amorphous SiO2 with 1.4 free OH groups per square nanometre, ligand transfer O* + Htfac → O-H* + tfac* (tfac = trifluoroacetylacetonate), which hands tfac to a top Si atom (originally bonded to 4 O), lateral cell area of 1.45 nm²
functional: ωB97M-V//r2SCAN+rVV10
remark: not checked against measurements; one patch of a glass that a learned potential made; the site is in a strained three-membered ring; the surface is metastable, as it has a lower form
E_a from the adsorbed state: 0.68 eV
TS energy relative to separated reactants: 0.03 eV
overall barrier (largest rise from any state to a later one): 0.68 eV

Si(100)-(2×1):Br with one Br on each dimer atom, etch step (*Si)2SiBr2 + HBr(g) → (*Si)SiBr3 + *SiH (HBr breaking the Si-Si back bond; once the site has reacted with 1 HBr), lateral cell area of 1.18 nm²
functional: rev-vdW-DF2//r2SCAN+rVV10
remark: r2SCAN+rVV10 missed its lab check on barriers; a lower path may exist; includes the strain of a crowded layer
E_a from the adsorbed state: 1.76 eV
TS energy relative to separated reactants: 1.54 eV
barrier height for the reverse reaction: 1.67 eV
overall barrier (largest rise from any state to a later one): 1.76 eV